Calculated properties

LAK + Landauer transport predicts that the Σ85 (11 7 0)[001] symmetric tilt grain boundary in bcc W (remark: the same calculation in r2SCAN missed its lab check) has an area-normalized resistance of 1.52 fΩ m², an average electron reflection coefficient of 52.7 % and a Landauer conductance per unit area of 0.3458 ×10¹⁵ S/m². PBEsol + SOC + Landauer transport gives the N-terminated rock-salt TaN(111) / bcc Mo(110) junction (listed from the bottom up, matched at 5:6 surface cells, strained by up to 0.7%, each crystal's close-packed rows turned from the last one's by 19°) (remark: the same calculation in r2SCAN missed its lab check on sharp joins of pure metals; an idealized interface; a form of nearly equal energy has another resistance; a layer is distorted or partly rebuilt) an area-normalized resistance of 2.16 fΩ m² and a Landauer conductance per unit area of 0.3452 ×10¹⁵ S/m². r²SCAN + Landauer transport predicts that the (33-65) twin GB in TaN (WC prototype) (remark: this method missed its lab check on pure metals' clean boundaries; a lower structure may exist; sensitive to the cell, as the crystal has few channels) has an area-normalized resistance of 75.2 fΩ m², an average electron reflection coefficient of 69.8 % and a Landauer conductance per unit area of 0.009284 ×10¹⁵ S/m². LAK + Landauer transport predicts that the Σ83 (119)[1-10] symmetric tilt grain boundary in rock-salt TiC (remark: the same calculation in r2SCAN missed its lab check on pure metals' clean boundaries; a lower structure may exist) has an area-normalized resistance of 7.67 fΩ m², an average electron reflection coefficient of 70.5 % and a Landauer conductance per unit area of 0.09190 ×10¹⁵ S/m². LAK + Landauer transport gives the CsCl-type RhAl(110) / N-terminated rock-salt TaN(111) (7 atomic planes) / CsCl-type RhAl(110) junction (listed from the bottom up, matched at 8:12:8 surface cells, strained by up to 2.9%, each crystal's close-packed rows turned from the last one's by 7° then 7°) (remark: the same calculation in r2SCAN missed its lab check on sharp joins of pure metals; an idealized interface; a layer is distorted or partly rebuilt) an area-normalized resistance of 54.1 fΩ m² and a Landauer conductance per unit area of 0.01765 ×10¹⁵ S/m². LAK + Landauer transport gives the Al-terminated θ-CuAl2(110) / 7 atomic planes of N-terminated rock-salt TaN(111) / Al-terminated θ-CuAl2(110) junction (listed from the bottom up, matched at 3:7:3 surface cells, strained by up to 2.1%, each crystal's close-packed rows turned from the last one's by 17° then 17°) (remark: the same calculation in r2SCAN missed its lab check on sharp joins of pure metals; an idealized interface; a form of nearly equal energy has another resistance; a layer is distorted or partly rebuilt; may not be converged) an area-normalized resistance of 18.7 fΩ m² and a Landauer conductance per unit area of 0.05035 ×10¹⁵ S/m². PBEsol + Landauer transport gives the hcp Ru(0001) / 4 atomic planes of hcp Ti(0001) / CsCl-type RuAl(110) junction (listed from the bottom up, matched at 12:10:6 surface cells, strained by up to 3.7%, each crystal's close-packed rows turned from the last one's by 27° then 21°) (remark: the same calculation in r2SCAN missed its lab check on sharp joins of pure metals; an idealized interface) an area-normalized resistance of 2.62 fΩ m², a mean reflection coefficient for electrons arriving from the bottom Ru layer of 81.8 %, an averaged electron reflection probability from the overlying RuAl side of 77.8 % and a Landauer conductance per unit area of 0.3042 ×10¹⁵ S/m². r²SCAN + Landauer transport gives the Σ85 (760)[001] symmetric tilt grain boundary in fcc Rh (remark: this method missed its lab check; a lower structure may exist; may depend on the cell's size; may not be converged) an area-normalized resistance of 0.114 fΩ m², an average electron reflection coefficient of 20.9 % and a Landauer conductance per unit area of 1.836 ×10¹⁵ S/m². PBEsol + Landauer transport predicts that the (33-62) twin boundary in WC-type WC (remark: the same calculation in r2SCAN missed its lab check on pure metals' clean boundaries) has an area-normalized resistance of 11.2 fΩ m², an average electron reflection coefficient of 77.4 % and a Landauer conductance per unit area of 0.06919 ×10¹⁵ S/m². LAK + Landauer transport gives the asymmetric 61.9° grain boundary (1 -5 5)/(-7 -1 1) (Σ17) in bcc Ta (remark: the same calculation in r2SCAN missed its lab check; may depend on the cell's size; may not be converged) an area-normalized resistance of 0.825 fΩ m², a mean electron reflectance with the (1 -5 5) grain as the incident side of 57.0 %, a mean electron reflectance with the (-7 -1 1) grain as the incident side of 58.4 % and a Landauer conductance per unit area of 0.6992 ×10¹⁵ S/m².